Computed values

According to r2SCAN+rVV10, RbScAu2Sb2 (P-3m1) has a Sc 3d contribution to N(EF) in states per eV per Sc atom of 0.72, an Au 5d contribution to N(EF) in states per eV per Au atom of 0.059, a Sb 5s contribution to N(EF) in states per eV per Sb atom of 0.011 and a Sb 5p contribution to N(EF) in states per eV per Sb atom of 0.21.